Computed values

1. ScBiS3 (R3c), +1.6% uniaxial strain along [1-100]: DFT-HSE06 mean atomic volume 24.1 Å³/atom
2. CaAl2Te4 (I422, no. 97), fixed SrAl2Te4 cell: DFT-HSE06 calculated lowest direct bandgap 2.222 eV